Computed values

## a-Ga-Zn-O (cation ratio Ga:Zn = 1:2), Ga atom (bonded to 5 O; 3.60 Å from the defect) at interstitial H (charge -1; as H on metal; nearest metals Zn at 1.6 Å, Zn at 1.7 Å, Zn at 2.3 Å, Zn at 2.5 Å and Ga at 2.9 Å)
HSE06 on r2SCAN geometries results
remark: such values missed their lab check; a learned potential made the glass; usually not the lowest form at this charge; the sign means little, as η is near 1
C_Q (e²qQ/h) of ⁷¹Ga: -26.7 MHz

## a-In-Ga-O (cation ratio In:Ga = 1:5), Ga atom (bonded to 5 O at 1.88 to 2.08 Å), defect-free, quenched sample 8
r2SCAN with semicore states results
remark: such values missed their lab check; a learned potential made the glass
C_Q (e²qQ/h) of ⁷¹Ga: -13.4 MHz

## a-Ga-Zn-O (cation ratio Ga:Zn = 2:1), Ga atom (bonded to 4 O; 2.96 Å from the defect) at an O vacancy holding one H (charge +1; as H on metal; the missing O was bonded to 3 Ga; nearest metals Ga at 1.7 Å, Ga at 2.1 Å, Ga at 3.0 Å, Ga at 3.0 Å and Zn at 3.1 Å)
r²SCAN results
remark: such values missed their lab check; a learned potential made the glass
C_Q (e²qQ/h) of ⁷¹Ga: 26.2 MHz
quadrupolar asymmetry parameter ηQ: 0.50

## a-In-Ga-O (cation ratio In:Ga = 1:2), Ga atom (bonded to 4 O at 1.81 to 1.89 Å), defect-free, quenched sample 7
LAK on r2SCAN geometries results
remark: such values missed their lab check; a learned potential made the glass
C_Q (e²qQ/h) of ⁷¹Ga: 20.5 MHz